Calculated properties

Calculations on Ag<sub>3</sub>Cd<sub>2</sub>BiO<sub>6</sub> (space group C2/m, monoclinic) with r2SCAN yield a smallest interatomic separation of 2.072 angstrom.

Calculations on a (11-20)-oriented Rb<sub>2</sub>NaMnH<sub>6</sub> surface (space group P-3m1, trigonal) (8.9 Å film) with HISS yield a calculated band gap E<sub>g</sub> of 2.49 eV.

Calculations on the (110) surface of Pd4Te (space group P-421c) (3.8 Å film) with HSE06 yield a calculated band gap E<sub>g</sub> of 0.00 eV.

With HSE06, we obtain for CdPbP2 (space group I-42d) a mean atomic volume of 26.8 A^3/atom.